DFT results

* orthorhombic GaZr2Y [Cmcm, No. 63], (110) surface, 4.2 Å thick layer: r2SCAN meta-GGA (remark: doubtful) density of states within about 0.2 eV of the Fermi level 1.318 states/eV per atom